Simulation summary

Compound  System  Method  Remark  Result
bare Cu(111) surface  reaction [C4H10O3P]* + Ru(dmbd)(CO)3 → [C4H10O3P]Ru(dmbd)(CO)2* + CO (Ru(dmbd)(CO)3 = tricarbonyl(2,3-dimethylbutadiene)ruthenium) at a full inhibitor layer of butylphosphonic acid (bound by BuPO3H2 → PC4H10O3* + ½ H2; 5.4 per nm²), less one molecule per cell,, 10 Pa gas pressure, 1.48 nm² cell  transition-state theory on r2SCAN+rVV10  not checked against measurements; from a constrained structure, not a true saddle; the final products' energy is unknown; the reference layer relaxed to a lower form; with estimated vibrations  log10 of the net rate per site in s⁻¹ at 150 °C, ignoring competing reactions -40.4; log10 of the net rate per site in s⁻¹ at 250 °C, ignoring competing reactions -33.4; log10 of the net rate per site in s⁻¹ at 350 °C, ignoring competing reactions -28.6
a-HfO₂ (6.7 OH/nm²)  reaction O-H* + Ru(EtCp)(NC4H4) → O-Ru(EtCp)* + pyrrole (Ru(EtCp)(NC4H4) = (ethylcyclopentadienyl)(pyrrolyl)ruthenium), 10 Pa gas pressure, 1.19 nm² cell  transition-state theory on r2SCAN+rVV10  this method missed its lab check on sticking probabilities; one patch of a glass that a learned potential made  log10 of the net rate per site in s⁻¹ at 150 °C, ignoring competing reactions -9.7; log10 of the net rate per site in s⁻¹ at 250 °C, ignoring competing reactions -4.7; log10 of the net rate per site in s⁻¹ at 350 °C, ignoring competing reactions -1.9; log10 of the net rate per site in s⁻¹ at 450 °C, ignoring competing reactions -1.7
a-Si₃N₄ with 4.3 NH₂/nm² and 4.3 NH/nm²  reaction Mo(CO)6 → Mo(CO)5* + CO at a full inhibitor layer of CF3COOH (bound by CF3COOH + NH2* → C2O2F3* + NH3; 3.4 per nm²), 10 Pa gas pressure, 1.16 nm² cell  transition-state theory on r2SCAN+rVV10  not checked against measurements; from a constrained structure, not a true saddle; its edge-sharing tetrahedra may be unusually reactive; one patch of a glass that a learned potential made; the slab has a lower form; with estimated vibrations  log10 of the net rate per site in s⁻¹ at 150 °C, ignoring competing reactions -15.6; log10 of the net rate per site in s⁻¹ at 250 °C, ignoring competing reactions -12.7; log10 of the net rate per site in s⁻¹ at 350 °C, ignoring competing reactions -10.7
bare Ru(0001) surface  reaction Ta(NtBu)(NMe2)3 → C10H26N4Ta* + H* (by C-H scission; Ta(NtBu)(NMe2)3 = (tert-butylimido)tris(dimethylamido)tantalum) at a full inhibitor layer of (dimethylamino)trimethylsilane (bound by SiMe3(NMe2) → SiC5H14N* + ½ H2; 1.9 per nm²), 10 Pa gas pressure, 1.57 nm² cell  transition-state theory on rev-vdW-DF2//r2SCAN+rVV10  not checked against measurements; an unconfirmed saddle; assumes that the H is carried off; the inhibitors move aside, over an unknown barrier; with estimated vibrations  log10 of the net rate per site in s⁻¹ at 150 °C, ignoring competing reactions -16.0; log10 of the net rate per site in s⁻¹ at 250 °C, ignoring competing reactions -14.3; log10 of the net rate per site in s⁻¹ at 350 °C, ignoring competing reactions -13.2